## the reaction Ru(C2H5)Cl3* → Ru(C2H4)Cl3* + H* on Al-terminated RuAl(100)
r2SCAN+rVV10//rev-vdW-DF2 results
remark: this method puts whole depositions too far uphill; the program warned about an electronic state
reaction energy at infinite separation of the adsorbed species: 0.24 eV

## the reaction MoO(OH)* → MoO2* + H* on Si-terminated Mo3Si(110)
rev-vdW-DF2 results
remark: this method puts whole depositions too far uphill
reaction energy at infinite separation of the adsorbed species: -0.29 eV

## amorphous HfO2 with 6.7 OH per nm², reaction O-H* + HfCp(NMe2)3 → O-Hf(C5H5)(NMe2)2* + HNMe2 (HfCp(NMe2)3 = (cyclopentadienyl)tris(dimethylamido)hafnium) at a full inhibitor layer of acetic acid (bound by AcOH + OH* → C2H3O2* + H2O; 6.7 per nm²), less one molecule per cell,, 1.19 nm² cell
r2SCAN+rVV10 results
remark: not checked against measurements; a surface atom is drawn up, over an unknown barrier; one patch of a glass that a learned potential made; other bonds change too
reaction energy from the separated reactants to the adsorbed products: -0.79 eV

## dissociation of adsorbed CH3C(CH)CH2 into adsorbed CH3C(CH)CH and H on the Al/Rh-terminated RhAl(110) surface
rev-vdW-DF2 results
remark: not checked against measurements
reaction energy at infinite separation of the adsorbed species: 0.06 eV

## conversion of surface-bound Al(CH3)3F and MoOF3 into surface-bound Al(CH3)2F and MoO(CH3)F3 on Mo(110)
rev-vdW-DF2 results
remark: this method puts whole depositions too far uphill; a pose with a barely broken bond is lower
reaction energy at infinite separation of the adsorbed species: -0.39 eV

## dissociation of adsorbed HI into H* and I* on Rh(111) at an I precoverage of 6.0 nm⁻², slab area 1.01 × 10⁻¹⁴ cm² per cell
RPBE//rev-vdW-DF2 results
remark: not checked against measurements
reaction energy at infinite separation of the adsorbed species: -0.86 eV

## the reaction CH3C(N)NC* → CH3CN* + CN* on Al/Co-terminated CoAl(110)
optB88-vdW//rev-vdW-DF2 results
remark: not checked against measurements; the program warned about an electronic state
reaction energy at infinite separation of the adsorbed species: -0.38 eV

## the reaction cyclo[CCCHCHCH]* → CCHCHCHC* on Sc/Si-terminated ScSi(010) (axes c < a < b)
rev-vdW-DF2 results
remark: not checked against measurements
reaction energy at infinite separation of the adsorbed species: 0.48 eV

## the reaction AlH3(N(CH3)3)* → AlH2(N(CH3)3)* + H* on Cu(111)
r2SCAN+rVV10//rev-vdW-DF2 results
remark: this method puts whole depositions too far uphill
reaction energy at infinite separation of the adsorbed species: -0.16 eV

## SiHCH3* → CH3* + SiH* over the Si-terminated (011) facet of RhSi (MnP-type structure, b < a < c)
r2SCAN+rVV10//rev-vdW-DF2 results
remark: not checked against measurements
reaction energy at infinite separation of the adsorbed species: 0.02 eV

## Si28B24N54C8H10 model of amorphous SiBCN with 8 at.% hydrogen, reaction B-C + H2 → B-H + H-C of one molecule with one B-C bond, at one 1.42 Å bond picked for a low product, with the attacked B bonded to 1 N and 1 C, and the leaving C to 1 B and 2 Si at angles of 117° and 125° to the bond
PBE0-D3(BJ) on r2SCAN+rVV10 geometries results
remark: the same calculation in r2SCAN+rVV10 missed its lab check on reaction energies; the glass is a bond-switching model; other bonds change too; this glass's gap and easiest reactions may be those of defects; the attacked bond doesn't fully break
energy change on reaction, starting from the free gas and the gas-free glass (negative when favoured): -1.52 eV

## a-Al2O3 with an OH site density of 7.2 sites/nm², reaction MoF6 → MoF5* + F* at a full inhibitor layer of ethanol (bound by EtOH + OH* → C2H5O* + H2O; 5.4 per nm²), less one molecule per cell,, 1.11 nm² of surface per supercell
optB88-vdW//r2SCAN+rVV10 results
remark: not checked against measurements; one patch of a glass that a learned potential made; other bonds change too; the slab has a lower form
reaction energy from the separated reactants to the adsorbed products: -1.07 eV